First-principles data

When Te at the Se position (Te_Se) (next to 4 Ca) in BaCa₂MgSe₄ (space group Cmcm) (substituted fraction x = 1/16) is calculated with hybrid DFT (HSE06), the lattice parameter a is 4.310 Å, the b-axis length is 14.48 Å, the lattice parameter c is 14.67 Å, the ⟨dNN⟩ (dopant site, 4-fold coordination) is 3.063 Å and the atomic volume change ΔΩ/Ω0 is 1.121 %. We ran mBEEF on Cd at the Ag position (Cd_Ag) (site 1 of 2) in AgCrTiS₄ (space group P2/m) (substituted fraction x = 1/4) (remark: doubtful: the moment doesn't fit the electron count, so bands are partly filled on this k-mesh) and found that its total spin magnetic moment of the cell is 11.89 μ_B and its highest spin magnetic moment among all atomic sites is 2.897 μ_B.